Calculated properties

1. gas-phase ion-pair formation e⁻ + Et2O → CH3CH2OCH2⁺ + CH3⁻ + e⁻, parent molecule: diethyl ether: PBE0-D3(BJ)//ωB97X-D3(BJ) (remark: not checked against measurements) thermodynamic threshold (T = 0 K) 10.53 eV